Simulation summary

| formula | space group | system | functional | ²⁷Al CQ [MHz] | asymmetry parameter η | N↑ − N↓ in the atom's Voronoi cell [electrons] | integrated s spin density inside the atomic PAW sphere [electrons] | p-projected spin magnetization within the atom's PAW sphere [electrons] | d-orbital spin population in the atom's PAW sphere [electrons] |
|---|---|---|---|---|---|---|---|---|---|
| α-Al2O3 | R-3c | Zn on Al's site next to Zr on Al's site, charge +1, spin 1/2, about C1 symmetry, nucleus: Al with 6 O at 1.82 to 2.00 Å, 1.86 Å from the atom with the most spin | DFT-HSE06 | -2.85 | 0.65 | -0.008 | -0.003 | -0.005 | -0.001 |